CaSnC2O6 in R-3, biaxially strained by -1.5% in the (0001) plane
functional: DFT (LDA)
hole effective mass m_h* harmonically averaged over directions: 2.237 m_0
strain energy: 1.784 meV per atom
half-trace of the in-plane stress tensor (compression negative): -1.499 GPa